compound; symmetry; system; method; remark; result
amorphous HfO2 with 6.7 OH per nm²; -; inhibitor layer of trimethylamine (bound by NMe3 → NMe3*), 1.19 nm² cell, 0.8 molecules per nm²; r2SCAN+rVV10; "one patch of a glass that a learned potential made; this layer may not form"; "fraction of the surface covered by the molecules' van der Waals spheres 0.23; diameter of the widest opening 9.1 Å; mean height of the molecules' top atoms above the surface 1.7 Å"
amorphous oxide with a metal composition of In:Ga:Zn = 1:1:2; -; "O atom (neighbours Zn at 1.94 Å (which has 3 O), Zn at 1.96 Å (4 O), Zn at 2.11 Å (4 O), Zn at 2.26 Å (4 O); 2.72 Å from the defect) at an O vacancy (charge 0; the missing O was bonded to 1 In, 1 Ga and 2 Zn; nearest metals Ga at 1.7 Å, Zn at 1.7 Å, In at 1.8 Å, Zn at 2.3 Å and In at 3.4 Å)"; LAK with a full core hole on r2SCAN geometries; "such values missed their lab check; a learned potential made the glass"; "shift of the onset of the O K-edge absorption (relative to the same atom without the defect) -0.10 eV; shift of the centroid of the O K-edge absorption (relative to the same atom without the defect) -0.23 eV"
Si(001)-(2×1) with all other surface sites capped by Cl; -; reaction Si2H6(g) → Si2H5* + H* (dissociative adsorption) at the two atoms of one dimer (bare Si and bare Si), 2.36 nm² cell; HSE06-D3(BJ)//r2SCAN+rVV10 with a ωB97M-V cluster correction; not checked against measurements; "adsorption energy before reaction (negative if bound) -0.79 eV; reaction energy (from the separated reactants to the product) -2.52 eV"
bare Ru(0001); -; "RuO4 adsorbed on a full inhibitor layer of benzotriazole (bound by benzotriazole → C6H5N3*; 1.9 per nm²), 1.57 nm² cell, gas at 10 Pa"; transition-state theory on rev-vdW-DF2//r2SCAN+rVV10; "not checked against measurements; with estimated vibrations"; log10 of the equilibrium fractional coverage by the intact molecule, ignoring reactions (250 °C) 0.0
AlMe3 adsorbed on α-cristobalite SiO2(101) with 4.9 OCH3 per nm²; -; coverage 0.61 per nm², intact; RPA@PBEsol//r2SCAN+rVV10; "not checked against measurements; counts from the monomer, though the vapour can be largely dimers; at best metastable, as a reacted form is lower in r2SCAN+rVV10"; adsorption energy (negative if bound) -0.82 eV
excess hydrogen atom in a-Ta50N32O18; -; in one cell, at the highest saddle of the easiest endless path, with nearby atoms Ta 1.86, Ta 1.93, Ta 1.96 Å away, without zero-point energy; DFT-r2SCAN; "not checked against measurements; for H in metallic glasses such barriers are mostly above the measured ones; a learned potential made the glass"; "activation energy of permeation (per atom, from H2 gas) 0.58 eV; activation energy of diffusion 1.26 eV"
gas-phase ion-pair formation e⁻ + TiCpH2 → TiCpH⁺ + H⁻ + e⁻; -; -; CCSD(T)//ωB97X-D3(BJ); not checked against measurements; thermochemical threshold energy at 0 K 8.43 eV
gas-phase reaction SiCl3N(C(CH3)(NCH(CH3)2))(CH(CH3)2) → SiCl3NHCH(CH3)2 + CH3CH(CH3)NCCH2; -; -; CCSD(T)//PBE0-D3(BJ); not checked against measurements; reaction enthalpy at 298 K 139.7 kJ/mol
amorphous TiO2 with 4.1 OH per nm²; -; reaction O-H* + Hf(MeCp)2Me2 → O-Hf(MeCp)2Me* + CH4 (Hf(MeCp)2Me2 = dimethylbis(methylcyclopentadienyl)hafnium), 1.46 nm² cell; r2SCAN+rVV10; one patch of a glass that a learned potential made; "Bader charge of the reacting O atom at the transition state -1.08 e; Bader charge of the reacting H atom at the transition state 0.44 e; Bader charge of the reacting Hf atom at the transition state 2.17 e; Bader charge of the reacting C atom at the transition state -0.46 e"
the gas-phase dissociation SiH(NHtBu)2⁻ → Si(NHtBu)2 + H⁻; -; -; ωB97M-V//ωB97X-D3(BJ); not checked against measurements; dissociation energy at 0 K 1.93 eV
RhSe2; Pnma; r2SCAN structure, axes b < c < a; r2SCAN with spin–orbit coupling; it has a gap, or nearly one, in some functional, so may be no metal; mean Fermi velocity 1.70 ×10⁵ m/s
amorphous In-Ga-O with In:Ga = 1:2; -; "Ga atom (bonded to 4 O; to 5 O without the defect; 2.64 Å from the defect) at interstitial H (charge +1; as a hydroxyl; nearest metals Ga at 2.5 Å, Ga at 2.6 Å, In at 2.7 Å, Ga at 2.7 Å and In at 2.9 Å)"; HSE06 on r2SCAN geometries; "such values missed their lab check; a learned potential made the glass; includes a lasting rearrangement of the glass; the sign means little, as η is near 1"; quadrupole coupling C_Q of ⁷¹Ga 14.2 MHz